{"compound": "rhombohedral BiSbSTe₂", "space_group": "R3m, no. 160", "system": "freestanding sheet, 1 layer", "method": "r2SCAN+D3(BJ)", "remark": "doubtful: it includes the strain energy of another functional's geometry", "formation energy from the elements [eV/atom]": -0.2}
{"compound": "orthorhombic Cd₂Zn₂SeS₃", "space_group": "Fmm2, no. 42", "method": "PET-OMat-S+D3(BJ) (machine-learned potential)", "mean atomic volume [Å³ per atom]": 23}